A surface Mg atom (bonded to 5 O; 2.2 Å below the adsorbate-free surface's top heavy atom) beside intact adsorbed SiHCl3 on bare MgO(100) (coverage 0.71 per nm²) was studied in PBEsol ΔSCF on r²SCAN+rVV10 geometries (remark: its lab check passed, but had no case like this; its calibration, in a metal, may not carry over; a bond of the surface opens), where its Mg 2p3/2 BE (vs. E$_{vac}$ of the adsorbate-free surface, one-point calibration to experiment) equals 53.46 eV.